Simulation summary

Cu2Ga2Te3Se (C2) | SCAN+rVV10 (remark: doubtful: it includes the strain energy of another functional's geometry) | energy relative to the composition-weighted average of CuGaSe2 and CuGaTe2 in their I-42d forms: 11.43 meV atom⁻¹
Cu2Ga2TeSe3 (C2) | HSE (remark: doubtful: it includes the strain energy of another functional's geometry) | energy relative to the composition-weighted average of CuGaSe2 and CuGaTe2 in their I-42d forms: 13.21 meV atom⁻¹